Computed values

r²SCAN run on La2MnIr3Si4 (P-4m2, no. 115), neutral missing Si atom (V_Si) (site 2 of 3), simulation box of 30 atoms finished: mean outward relaxation of the nearest neighbours around the defect = -0.059 angstrom, max. displacement of host atoms = 0.061 angstrom